{"formula": "ZnSn2", "sg": "#225", "case": "neutral Sn-site vacancy (VSn), 24-atom supercell", "xc": "DFT (PBEsol)", "remark": "doubtful", "D(E) averaged from about 0.4 eV below to about 0.4 eV above E_F [states/eV per atom]": 0.426}
{"formula": "Cd2Hg3Zn3S8", "sg": "#81", "case": "Bi replacing Cd (BiCd) (site 1 of 2), 1-in-4 replacement", "xc": "hybrid DFT (HSE06)", "theoretical largest gap near E_F [eV]": 1.481, "theoretical energy of the lowest unoccupied state relative to the highest occupied state [eV]": 0.000}
{"formula": "PbSnSTe", "sg": "Cm", "xc": "DFT (PBEsol)", "E_f [eV per atom]": -0.40}
{"formula": "TiW2", "sg": "#139", "case": "(001) surface plane, film thickness 9.5 Å", "xc": "PBEsol+DMFT", "maximum long-time d-shell magnetic moment in the paramagnetic phase [μ_B]": 0.097, "instantaneous d-shell moment (maximum over sites) [μ_B]": 1.585, "quasiparticle mass enhancement": 1.021}
{"formula": "Ti3NSe", "sg": "Cmcm", "case": "Te substituting for Se, 1 in 6", "xc": "DFT-LDA", "D(E) averaged from about 0.4 eV below to about 0.4 eV above E_F [states/eV per atom]": 0.660}
{"formula": "BaIn6Ga2", "sg": "#123", "xc": "DFT (r2SCAN)", "remark": "doubtful", "D(E) averaged from about 0.4 eV below to about 0.4 eV above E_F [states/eV per atom]": 0.429}
{"formula": "TiAgIn", "sg": "#12", "case": "(100) surface plane, film thickness 21.4 Å", "xc": "hybrid DFT (HSE06)", "D(E) averaged from about 0.2 eV below to about 0.2 eV above E_F [states/eV per atom]": 0.357, "spin polarisation of the electronic states near the Fermi level [%]": 3.55, "maximum site-projected spin moment [μ_B]": 1.468}
{"formula": "PtS2", "sg": "#186", "case": "nanosheet, 1 layer thick", "xc": "r2SCAN+D3(BJ)", "theoretical direct gap E_g,dir [eV]": 2.182}